ωB97M-V//ωB97X-D3(BJ) run on gas-phase ion-pair dissociation e⁻ + MoSF → MoF⁺ + S⁻ + e⁻ (remark: not checked against measurements; unsure, as CCSD(T) disagrees) finished: E_th (thermochemical, 0 K) = 10.18 eV
PBE0-D3(BJ)//ωB97X-D3(BJ) run on gas-phase ion-pair formation e⁻ + HfCl3(SMe) → HfCl3⁺ + SMe⁻ + e⁻ (remark: not checked against measurements) finished: E_th (thermochemical, 0 K) = 9.88 eV
CCSD(T)//ωB97X-D3(BJ) run on reaction WOI2(g) + e⁻ → WI2⁻(g) + O(g) (remark: not checked against measurements; a large triples correction) finished: E_th (thermochemical, 0 K) = 5.31 eV
PBE0-D3(BJ)//ωB97X-D3(BJ) run on gas-phase dissociative ionization e⁻ + SiH2(NMe3) → SiH(NMe3)⁺ + H + 2 e⁻ (remark: not checked against measurements) finished: E_th (thermochemical, 0 K) = 9.21 eV
PBE0-D3(BJ)//ωB97X-D3(BJ) run on production of CF3⁻ plus ZrCl3 by dissociative attachment of a free electron to vapor-phase Zr(CF3)Cl3 (remark: not checked against measurements) finished: E_th (thermochemical, 0 K) = 1.16 eV
ωB97M-V//ωB97X-D3(BJ) run on gas-phase reaction e + GeH(NH2)2 → NH2⁺ + GeH(NH2) + 2e (remark: not checked against measurements) finished: E_th (thermochemical, 0 K) = 12.90 eV
B2GP-PLYP-D3(BJ)//ωB97X-D3(BJ) run on gas-phase reaction e + W(C2H4)(CO)5 → CO⁺ + W(C2H4)(CO)4 + 2e (remark: not checked against measurements) finished: E_th (thermochemical, 0 K) = 15.72 eV
B2GP-PLYP-D3(BJ)//ωB97X-D3(BJ) run on the gas-phase dissociative electron attachment e⁻ + HfBr4 → HfBr3⁻ + Br (remark: not checked against measurements) finished: E_th (thermochemical, 0 K) = 3.27 eV
CCSD(T)//ωB97X-D3(BJ) run on dissociative ionization of gas-phase C2F6 by electron impact to give C2F5⁺ + F + 2e⁻, parent molecule: hexafluoroethane finished: E_th (thermochemical, 0 K) = 14.63 eV
r²SCAN-D4//ωB97X-D3(BJ) run on gas-phase dissociative electron attachment e⁻ + Ga(NEtMe)3 → Ga(NEtMe)2 + NEtMe⁻ (remark: not checked against measurements) finished: E_th (thermochemical, 0 K) = 2.30 eV
r²SCAN-D4//ωB97X-D3(BJ) run on gas-phase ion-pair formation e⁻ + MoOCl(OiPr) → MoO(OiPr)⁺ + Cl⁻ + e⁻ (remark: not checked against measurements) finished: E_th (thermochemical, 0 K) = 8.36 eV
r²SCAN-D4//ωB97X-D3(BJ) run on gas-phase dissociative electron attachment e⁻ + GeMe3(OH) → GeMe2(OH) + CH3⁻ (remark: not checked against measurements) finished: E_th (thermochemical, 0 K) = 3.25 eV
B2GP-PLYP-D3(BJ)//ωB97X-D3(BJ) run on gas-phase DEA reaction GeH2F2 + e⁻ → GeH2F + F⁻ (remark: not checked against measurements) finished: E_th (thermochemical, 0 K) = 2.18 eV
B2GP-PLYP-D3(BJ)//ωB97X-D3(BJ) run on neutral loss of SiH3O on electron ionization of gaseous AlH(OSiH3) (products: AlH⁺ + SiH3O + 2 e⁻) (remark: not checked against measurements) finished: E_th (thermochemical, 0 K) = 12.54 eV
PBE0-D3(BJ)//ωB97X-D3(BJ) run on gas-phase dissociative electron attachment e⁻ + GeMe3Br → GeMe3⁻ + Br (remark: not checked against measurements) finished: E_th (thermochemical, 0 K) = 2.77 eV
PBE0-D3(BJ)//ωB97X-D3(BJ) run on neutral loss of OH on electron ionization of gaseous GeH(OH)2 (products: GeH(OH)⁺ + OH + 2 e⁻) (remark: not checked against measurements) finished: E_th (thermochemical, 0 K) = 11.69 eV